DFT results

formula; symmetry; system; functional; remark; result
Y₃Pt₂AuZn₃; P6̄2m; -; MACE-MPA-0 (machine-learned potential); -; K0 87 GPa
Ga₅Al₃P₈; Cm; neutral Va_P defect (site 5 of 8), relative to the pure elements, supercell of 32 atoms; DFT (r2SCAN); -; defect formation enthalpy ΔHf 3.64 eV
Co₃NiAl₄; P4/mmm; -; DFT (PBEsol); -; "cell length a 2.806 Å; lattice constant c 11.56 Å"
RaTe; Fm-3m; -; DFT (r2SCAN); -; "shear modulus (VRH average) 16.23 GPa; Young's modulus E in the Hill approximation 40.95 GPa; second-order elastic constant C11 68.04 GPa; second-order elastic constant C12 8.90 GPa; second-order elastic constant C44 10.61 GPa; VRH Poisson's ratio 0.262"
InSb₂Te₄; -; 2D sheet; hybrid DFT (HSE06); -; E_vac − EF 4.63 eV
Cs₂Sb (010) surface; Pnma; film thickness 9.5 Å; DFT (PBEsol); doubtful; EA 1.47 eV
Rb₂CaThSe₄; P2/m; Gd_Th defect, 1/4 substitution; DFT (PBEsol); -; energy of substitution 1.30 eV
NbVO₅; P2₁/m; -; HSE06+D3; -; volume 12.3 Å3/atom
MoInF6; R-3; Nb substituting for Mo, 1 in 4; vdW-DF-C09; doubtful; calculated max. energy gap near EF 0.678 eV
Mg₂AgInS₄ (010) surface; Cm; film thickness 4.1 Å; hybrid DFT (HSE06); -; EA 3.43 eV
Y₈Sb₃PTe₄; R3̄m; -; MS-PBEl; -; average DOS within approximately ±0.4 eV of the Fermi level 0.383 states/eV per atom
Mg₃Cd₂ZnTe₆; P4̄m2; As_Te defect (site 2 of 3), 1/24 substitution; hybrid DFT (HSE06); doubtful; "calculated max. energy gap near EF 1.897 eV; total spin moment ms of the cell 1 μ_B; largest atomic spin magnetic moment 0.299 μ_B"
Ti₂MnFeRh₂Al₂; P4̄m2; neutral Mn_Ti defect, 32-atom host supercell; hybrid DFT (HSE06); -; "average DOS within approximately ±0.4 eV of the Fermi level 0.096 states/eV per atom; degree of spin polarisation around EF 82.59 %; total spin moment ms of the cell 11 μ_B; largest atomic spin magnetic moment 4.017 μ_B"
full-Heusler ZrFe₂Si; -; neutral Va_Zr defect, 32-atom host supercell; DFT (r2SCAN); doubtful: the moment doesn't fit the electron count, so bands are partly filled on this k-mesh; "total spin moment ms of the cell 21.33 μ_B; largest atomic spin magnetic moment 2.469 μ_B"
HfNi₂Te₃; C2/m; -; DFT (r2SCAN); -; calculated energy gap 0.00 eV
Cd4SSeTe2; Amm2; -; SevenNet-l3i5 (machine-learned potential); -; K0 40 GPa
HfPtSe3Te; C2/m; -; HSE06+D3(BJ); doubtful: it includes the strain energy of another functional's geometry; E_f -0.83 eV per atom
MnNi2Ga3; P4/mmm; -; PET-OMat-S (machine-learned potential); -; volume 12.6 Å3/atom
MgAgInSe₃; Cm; -; DFT (r2SCAN); -; E_f -0.83 eV per atom
AlVO₄; Cmcm; -; GAM; -; K0 114 GPa
La₂Pd₆P (0001) surface; R3̄m; film thickness 5.7 Å; rev-vdW-DF2; doubtful: it includes the strain energy of another functional's geometry; E_surf 1.19 J/m²
InGa₂AlAs₄; I4̄; neutral Va_In defect, 40-atom host supercell; r2SCAN+D3(BJ); -; "calculated max. energy gap near EF 1.163 eV; calculated HOMO-LUMO energy gap ΔEHL 0.000 eV"
Pt₃Al; P4/mbm; -; hybrid DFT (HSE06); -; average DOS within approximately ±0.4 eV of the Fermi level 0.406 states/eV per atom
La2Pt6Zn; -; (0001) film, about 12 Å thick (on the ordered crystal's own axes), with Ir for the outermost Pt; DFT (PBEsol); -; average DOS within approximately ±0.2 eV of the Fermi level 1.018 states/eV per atom
ZrTiV2N4; R-3m; P substituting for N (next to 3 Ti and 3 Zr), 4.17% P; hybrid DFT (HSE06); doubtful: the cell isn't fully relaxed; average DOS within approximately ±0.4 eV of the Fermi level 0.264 states/eV per atom
Y₄Ru₃Ni; -; (100)-oriented film, ~7 Å slab cut parallel to {110} of the cubic parent structure, with Co occupying the outermost Ni sites; DFT (r2SCAN); -; "degree of spin polarisation around EF -14.28 %; largest atomic spin magnetic moment 1.686 μ_B"
CaSb₃; C2/m; -; rMS-RPBEl; -; average DOS within approximately ±0.4 eV of the Fermi level 0.216 states/eV per atom
Ni₃Co; P6₃/mmc; -; EAM (force field); -; volume 11.0 Å3/atom
SrCa₂In₂Ge; Cmcm; -; TASK; -; average DOS within approximately ±0.4 eV of the Fermi level 0.337 states/eV per atom
CoPd₂Ni (112̄0) surface; R3m; film thickness 6.6 Å; DFT (PBEsol); -; "average DOS within approximately ±0.2 eV of the Fermi level 1.395 states/eV per atom; degree of spin polarisation around EF -70.33 %; largest atomic spin magnetic moment 2.073 μ_B"
Sr₂MgRh₄As₃; C222; Sn_As defect (4-fold site), 1/9 substitution; DFT (PBEsol); -; energy of substitution -0.01 eV
MnFe2MgN; P4/mmm; -; hybrid DFT (HSE06); -; calculated energy gap 0.00 eV